We ran HSE06 on an O vacancy with added Cl near the interface of orthorhombic Hf0.5Zr0.5O2(100) on amorphous SiO2 (0.3 Å from interface 1, on the orthorhombic Hf₀.₅Zr₀.₅O₂ side) (remark: one site in one model; shallow levels aren't counted; includes a wider rearrangement of the stack) and found that its q_stable at E_F = E_VBM of orthorhombic Hf₀.₅Zr₀.₅O₂ is 3 e and its thermodynamically stable charge state at E_F = E_CBM of orthorhombic Hf₀.₅Zr₀.₅O₂ is -1 e.